Computed values

Formula, Space group, Theory, ΔHf [eV atom⁻¹], experiment
cubic Sr4MgFe3O12, "Im-3m, cubic", r2SCAN meta-GGA, -2.3, -
cubic Cs2LiSbBr6, "Fm-3m, cubic", r2SCAN+rVV10, -1.5, -
KSr23Zr4O32, Cmmm, r2SCAN0, -3.1, -
orthorhombic NiGeSb, "Pbca, orthorhombic", r2SCAN+rVV10, -0.2, -
UIrGe, Pnma, r2SCAN+rVV10, -0.7, -
Ba8Bi4O3, I4/mmm, r2SCAN+rVV10, -1.8, -
L12 Pd3Au, "Pm-3m, cubic", OFR2, -0.1, -
tetragonal AgIn2AsSe2, "I-4m2, tetragonal", HSE06+D3, -0.4, -
zinc-blende MgSe, "F-43m, cubic", r2SCAN meta-GGA, -1.5, "MgSe (NaCl type (B1), Fm-3m): formation enthalpy = -272 kJ/mol (298 K)"
tetragonal ZrRhCu2, "I4/mmm, tetragonal", r2SCAN meta-GGA, -0.4, -
monoclinic AgW2SbO8, "C2/m, monoclinic", r2SCAN+rVV10, -1.9, -
Cu24TaP7Se16S16, Cm, r2SCANh, -0.3, -